Calculated properties

compound, symmetry, case, method, remark, result
CaPbHfTiO6, I-4, biaxially strained by -2% in the (110) plane, DFT (PBE), -, cell length c 7.981 Å; ρ 7.549 g/cm³; mean nearest-neighbour distance 2.076 Å; min. O–1NN distance 1.923 Å; maximum first-shell O–neighbour separation r_max 2.110 Å; strain perpendicular to the (110) plane 1.499 %
Ni2Cu3Al3, C2/m, +1.5% biaxial strain in the (010) plane, r2SCAN meta-GGA, doubtful, cell length c 6.289 Å; min. Ni–1NN distance 2.418 Å; maximum first-shell Ni–neighbour separation r_max 2.850 Å
PdInSn2, P-3m1, -1.2% biaxial strain in the (10-10) plane, DFT (PBEsol), -, cell length c 5.357 Å; ρ 8.165 g/cm³; mean nearest-neighbour distance 2.728 Å; min. Pd–1NN distance 2.679 Å; maximum first-shell Pd–neighbour separation r_max 2.793 Å; strain perpendicular to the (10-10) plane 1.630 %
InGaNAs, R3m, +3% uniaxial strain along [11-20], DFT (PBEsol), -, cell length c 19.61 Å; ρ 5.999 g/cm³; mean nearest-neighbour distance 2.223 Å; min. In–1NN distance 2.161 Å; maximum first-shell In–neighbour separation r_max 2.161 Å; mean transverse strain ε_trans -0.839 %